Formula; Space group; Case; Functional; Result
monoclinic Cu2HgPbSeTe3; No. 8; on the lattice of Cu2HgGeSeTe3; DFT (r2SCAN); "average nearest-neighbor distance 2.489 Å; ⟨d_NN⟩ (Pb site, 4-fold coordination) 2.801 Å"
trigonal Pu2O2Te; No. 164; -; hybrid DFT (HSE06); largest local spin magnetic moment μ_spin 4.310 μ_B
rhombohedral Ag2Cu3; No. 166; -; r2SCAN+rVV10; cell volume per atom 14 A^3/atom
HfPt2Se4Te2; Cm; +1% biaxial strain in the (001) plane; HSE06+D3(BJ); calculated direct band gap 0.879 eV